Simulation summary

hexagonal Ca6Ag6SbAsP4 (P-6, hexagonal)
functional: WC
remark: doubtful: it includes the strain energy of another functional's geometry
Ca3Ag3AsP2–Ca3Ag3SbP2 mixing energy (P-62m endmembers as reference): 3.887 meV/atom